Calculated properties

Q: What does DFT (r2SCAN) give for bromine trapped by the aluminum vacancy in tetragonal TiAl (P4/mmm) (Br next to 8 Ti and 4 Al) (remark: not checked against measurements; run without spin, though r2SCAN would give the crystal moments)?
A: The binding energy of interstitial bromine to the vacancy excluding ZPE (positive for attraction) is 4.70 eV and the ZPE-corrected binding energy of interstitial bromine to the vacancy (positive for attraction) is 4.72 eV.

Task: estimate the RPBE on rescaled r2SCAN geometries result for bromine trapped by the nitrogen vacancy in orthorhombic MoN (Pnma) (Br next to 6 Mo and 8 N) (remark: not checked against measurements; the small cell strains the interstitial, raising its energy).
Answer: binding energy of interstitial bromine to the vacancy excluding ZPE (positive for attraction) 3.59 eV and Br–vacancy binding energy (relative to interstitial Br, positive for attraction, with r2SCAN ZPE correction) 3.58 eV